Simulation summary

Formula; Space group; Functional; Remark; Energy of mixing from ZnS and ZnSe in the F-43m structure [meV/atom]
ordered ZnSe₀.₅S₀.₅; P-4m2, no. 115; HSE06; doubtful: it includes the strain energy of another functional's geometry; 9.287